Computed values

At the OFR2 level, rock-salt FNa (space group Fm-3m) shows a lattice constant a of 4.592 Å. In the lab, it shows a = 4.64 Å (rock salt).

According to r2SCANh, half-Heusler PtSbY has a lattice constant a of 6.569 Å. In experiments on PtSbY (F-43m), a = 6.538 Å (MgAgAs type).